With PBEsol, we obtain for LaCoGa₅ in P4/mmm, tetragonal a density of states within about 0.2 eV of the Fermi energy of 0.344 states/eV per atom.

With r²SCAN, we obtain for Zr2Ti2CN3 in R3m (+1.2% uniaxial strain along [0001]) a density of states within about 0.2 eV of the Fermi energy of 0.343 states/eV per atom, a ΔE vs. the undeformed cell of 1.854 meV per atom and a uniaxial stress σ (positive in tension) of 4.708 GPa.

Calculations on Ca₂Ni₄AgBi₃ in P4̄m2, tetragonal with HSE06 yield a density of states within about 0.2 eV of the Fermi energy of 0.411 states/eV per atom.

Calculations on Y₂AgZn₄Ga₃ in P4̄m2, tetragonal with LDA yield a density of states within about 0.2 eV of the Fermi energy of 0.343 states/eV per atom.

Calculations on NbPtSe3Te in Cm with r²SCAN+D3(BJ) yield a density of states within about 0.2 eV of the Fermi energy of 0.532 states/eV per atom.

With HSE06, we obtain for HfCoGa₂ in Cmcm, orthorhombic ((100) plane strained biaxially by +1%) a density of states within about 0.2 eV of the Fermi energy of 0.322 states/eV per atom.

With PBEsol, we obtain for Y₂Pt₄InGa in P3̄m1, trigonal a density of states within about 0.2 eV of the Fermi energy of 0.512 states/eV per atom.

Calculations on YSc₂SiC in P4/mmm, tetragonal with PBEsol yield a density of states within about 0.2 eV of the Fermi energy of 0.448 states/eV per atom, a Voigt–Reuss–Hill shear modulus of 81.63 GPa, a Young's modulus E in the Hill approximation of 194.8 GPa, an elastic constant C11 of 250.6 GPa, an elastic constant C12 of 44.61 GPa and an elastic constant C13 of 31.43 GPa.

With r²SCAN, we obtain for AlNi in C2/m, monoclinic ((001) plane strained biaxially by +1.5%) a density of states within about 0.2 eV of the Fermi energy of 0.401 states/eV per atom, a ΔE vs. the undeformed cell of 5.367 meV per atom and a half-trace of the in-plane stress tensor (compression negative) of 4.578 GPa.

Calculations on ordered Al₀.₅Ga₀.₅ in Cmcm, orthorhombic with WC (remark: doubtful) yield a density of states within about 0.2 eV of the Fermi energy of 0.541 states/eV per atom and a ⟨vF⟩ of 10.49 10⁵ m/s.

Calculations on Sc2FeIn in P4/mmm with OFR2 yield a density of states within about 0.2 eV of the Fermi energy of 0.365 states/eV per atom and a ⟨vF⟩ of 4.637 10⁵ m/s.

With r²SCAN+SOC, we obtain for TiRhCoTl in F-43m a density of states within about 0.2 eV of the Fermi energy of 0.405 states/eV per atom, a largest local spin magnetic moment μ_spin of 1.487 μB and a maximum absolute m_orb over all atomic sites of 0.051 μB.

Calculations on ZrPdAuIn in F4̄3m, cubic ((111) plane strained biaxially by -1%) with vdW-DF-C09 yield a density of states within about 0.2 eV of the Fermi energy of 0.436 states/eV per atom and a ⟨vF⟩ of 5.800 10⁵ m/s.

With r²SCAN, we obtain for Sr₂PdLiAs₂ in P6̄m2, hexagonal a density of states within about 0.2 eV of the Fermi energy of 0.461 states/eV per atom.

With TM, we obtain for Ti₂PtAl₃ in Cmmm, orthorhombic (sheared by +3% between the [100] and [010] axes) a density of states within about 0.2 eV of the Fermi energy of 0.673 states/eV per atom.

With SOGGA11, we obtain for SnCd₃Se₄ in I4/mmm, tetragonal ((001) plane strained biaxially by -3%) a density of states within about 0.2 eV of the Fermi energy of 0.164 states/eV per atom, a ΔE vs. the undeformed cell of 25.05 meV per atom and a half-trace of the in-plane stress tensor (compression negative) of -5.634 GPa.